| Compound | Symmetry | Case | Theory | Remark | Substitution energy E<sub>sub</sub> [eV] |
|---|---|---|---|---|---|
| ferroelectric LiTaO<sub>3</sub> | - | Cd<sub>Li</sub>, on 1 of 8 sublattice sites | r²SCAN+D3(BJ) | - | 4.26 |
| Sc5Ni2Sn | Fmmm | Pd substituting for Ni, 1 in 8 | r²SCAN | - | -0.88 |
| V<sub>7</sub>Pt | #229 | Cu<sub>Pt</sub>, on 1 of 4 sublattice sites | r²SCAN | - | 2.45 |
| Ca<sub>3</sub>Mg<sub>2</sub>Ag | #123 | Mn<sub>Mg</sub>, on 1 of 8 sublattice sites | PET-OMat-S (machine-learned potential) | - | 1.25 |
| Ag2CuAsO4 | P1 | Hg substituting for Ag (8-fold site), 1 in 10 | AM05 | doubtful: it includes the strain energy of another functional's geometry | -0.39 |
| LaAuS<sub>2</sub> | #58 | N<sub>S</sub>, on 1 of 16 sublattice sites | GGA-PBEsol | - | 2.77 |
| Au4InBiSb2 | I4/mmm | As substituting for Bi, 1 in 4 | r²SCAN+SOC | - | 0.06 |
| CeNi<sub>2</sub>Al<sub>3</sub> | #191 | K<sub>Ce</sub>, on 1 of 6 sublattice sites | optB88-vdW | doubtful: it includes the strain energy of another functional's geometry | 3.16 |
| Ag<sub>3</sub>Cu<sub>2</sub> | #99 | Pt<sub>Cu</sub> (site 4 of 4), on 1 of 16 sublattice sites | r²SCAN | - | -0.73 |
| Pb4S3Se | Cmmm | Sn substituting for Pb (next to 5 S and 1 Se), 1 in 16 | r²SCAN | - | 0.61 |
| Bi<sub>2</sub>Sn<sub>3</sub>As<sub>6</sub> | #8 | In<sub>Sn</sub> (site 1 of 3), on 1 of 9 sublattice sites | HSE | - | -0.24 |
| tetragonal ADA (H<sub>6</sub>AsNO<sub>4</sub>) | - | Si<sub>As</sub>, on 1 of 4 sublattice sites | r²SCAN+D3(BJ) | doubtful: it includes the strain energy of another functional's geometry | -2.68 |
| Co<sub>2</sub>HfSi<sub>2</sub> | #139 | In<sub>Si</sub>, on 1 of 10 sublattice sites | mBEEF | doubtful: it includes the strain energy of another functional's geometry | 3.06 |
| Cr<sub>2</sub>GaC MAX phase | - | Re<sub>Cr</sub>, on 1 of 16 sublattice sites | GGA-PBEsol | doubtful: the cells may be in different spin or electronic states, so their differences needn't come from the stated change | 0.82 |
| InGaO<sub>3</sub> II | - | Rh<sub>In</sub>, on 1 of 6 sublattice sites | HSE | - | 1.71 |
| In<sub>2</sub>Al<sub>3</sub>PAs<sub>4</sub> | #1 | Te<sub>P</sub>, on 1 of 4 sublattice sites | LDA | doubtful: it includes the strain energy of another functional's geometry | 1.13 |
| AgCu<sub>2</sub>PS<sub>4</sub> | #31 | Br<sub>S</sub> (site 1 of 3), on 1 of 16 sublattice sites | GGA-PBEsol | - | 0.87 |
| RbInAs | #12 | Pb<sub>In</sub>, on 1 of 12 sublattice sites | r²SCAN | doubtful | 0.94 |
| NbIr | #123 | Cd<sub>Ir</sub>, on 1 of 16 sublattice sites | GGA-PBEsol | - | 1.48 |
| Ti6AuGa5 | Immm | W substituting for Ti (next to 2 Au, 6 Ga and 4 Ti), 1 in 18 | r²SCAN | - | 1.18 |
| Chevrel-phase Mo<sub>3</sub>Te<sub>4</sub> | - | S<sub>Te</sub> (3-fold site), on 1 of 16 sublattice sites | SevenNet-l3i5 (machine-learned potential) | - | -0.83 |
| Y<sub>8</sub>AuGe<sub>5</sub> | #82 | As<sub>Ge</sub> (site 1 of 2), on 1 of 10 sublattice sites | PET-MAD-S 1.6 (machine-learned potential) | - | -1.26 |
| Hf3Zn3N | Fd-3m | Pt substituting for Zn (6-fold site), 1 in 12 | HSE | - | -1.94 |
| Hf<sub>4</sub>ZnN<sub>2</sub>S | #187 | C<sub>N</sub>, on 1 of 8 sublattice sites | GGA-PBEsol | - | 1.17 |
| Ta<sub>3</sub>AlC<sub>2</sub> | #194 | In<sub>Ta</sub> (3-fold site), on 1 of 24 sublattice sites | GGA-PBEsol | - | 4.02 |
| Al<sub>3</sub>B<sub>5</sub>P<sub>5</sub>As<sub>3</sub> | #156 | Ti<sub>Al</sub> (site 2 of 3), on 1 of 9 sublattice sites | GGA-PBEsol | - | 0.40 |
| YSc<sub>4</sub>InN<sub>6</sub> | #6 | Pb<sub>Sc</sub> (site 2 of 4), on 1 of 16 sublattice sites | HSE | - | 7.57 |
| In<sub>2</sub>GaAl<sub>3</sub>As<sub>6</sub> | #156 | B<sub>In</sub> (site 2 of 2), on 1 of 8 sublattice sites | r²SCAN+rVV10 | doubtful: it includes the strain energy of another functional's geometry | 1.47 |
| TaMoC<sub>2</sub> | #143 | Zr<sub>Ta</sub> (site 1 of 3), on 1 of 9 sublattice sites | HSE | doubtful: it includes the strain energy of another functional's geometry | 0.82 |
| MnGaGe | #129 | Ni<sub>Ge</sub>, on 1 of 8 sublattice sites | HSE | doubtful: it includes the strain energy of another functional's geometry | -0.39 |
| Y<sub>3</sub>Ni<sub>6</sub>Al<sub>2</sub> | #229 | Sn<sub>Al</sub>, on 1 of 8 sublattice sites | GGA-PBEsol | - | 0.31 |
| SrZnC<sub>2</sub>N<sub>4</sub> | #11 | Se<sub>N</sub> (site 2 of 3), on 1 of 16 sublattice sites | HSE | - | 2.58 |